Formula, Symmetry, Case, Theory, Remark, Result
In2Ga2Te5Se, Cm, -, PET-OMat-S+D3(BJ) (machine-learned potential), -, heat of formation -0.28 eV atom⁻¹
InGa5AlAs7, "R3m, #160", -, r2SCAN, -, harmonic mean of the directional hole effective masses 0.181 m_e
RbMg4As3, P4/mmm, -, PET-OMat-S (machine-learned potential), -, bulk modulus B 25 GPa
double perovskite Ba2ScTaO6, "Fm-3m, #225", -, TPSS, -, volume per atom 14.1 Å³/atom
GaAl2Sb3, P3m1, at 2 GPa, PET-OMAD-S (machine-learned potential), -, volume per atom 27.9 Å³/atom
Lu2O2Te, P-3m1, +1% biaxial strain in the (10-10) plane, HSE06, -, theoretical minimum direct band gap 0.987 eV; strain energy 2.368 meV atom⁻¹; mean in-plane normal stress in the tension-positive convention 2.085 GPa
Ag2InAlSeS3, "P1, #1", -, DD-PBE0, -, theoretical energy band gap 2.13 eV
Hf3NbC4, "Cmmm, #65", -, MACE-MPA-0 (machine-learned potential), -, heat of formation -0.92 eV atom⁻¹
Zn3Se2Te, C222, -, PBEsol, -, volume per atom 24.1 Å³/atom
Ba2SeH2, I4/mmm, -, BEEF-vdW, -, bulk modulus B 32 GPa
Hg3Zn2S5, Imm2, -, r2SCAN, without LO-TO splitting, ω_max(Γ) 311 1/cm
Mn2PtNi9, P-3m1, -, MACE-MPA-0 (machine-learned potential), -, lowest optical-branch frequency at the BZ center (negative for an imaginary mode) 95.69 1/cm
ZrVB4, "Immm, #71", -, HISS, -, volume per atom 8.9 Å³/atom
Ti3In, P4/mmm, -, r2SCAN, -, volume per atom 18.1 Å³/atom
TaRuSb, F-43m, -, RPA@r2SCAN, -, heat of formation -0.44 eV atom⁻¹
ZnAl2Se2S2, "P2, #3", -, PET-OMat-S (machine-learned potential), -, transverse wave speed c_T in a polycrystalline solid 2.881 km s⁻¹; Θ_D (elastic) 335.8 K
Sc3HfAl2C2, "P3m1, #156", in the Sc3HfSn2C2 lattice, r2SCAN, -, DOS near E_F (about ±0.2 eV) 0.502 states/eV per atom
Rb2TeO4, I-42m, -, r2SCAN+D3(BJ)-ATM, -, average electron effective mass 0.75 m_e
MgGe2, "R-3m, #166", -, PBEsol, -, cell length a 3.910 Å; c-axis length 14.04 Å; ρ 4.543 g cm⁻³; nearest-neighbor distance averaged over all atoms 2.649 Å
Sr4Se3Te, I4/mmm, -, PBEsol+D3, -, theoretical energy band gap 1.85 eV
TiCu5Sb, P4/mmm, -, SG4, -, volume per atom 14.7 Å³/atom
Sc4Si3GeO14, "Pm, #6", -, r2SCAN+rVV10, -, theoretical energy band gap 5.17 eV
Ca4Zn, I4/mmm, -, PBEsol, -, bulk modulus B 23 GPa
NaAgF6, "R-3, #148", uniaxial strain ε = -1% along [1-100], evGW@r2SCAN, -, theoretical minimum direct band gap 6.780 eV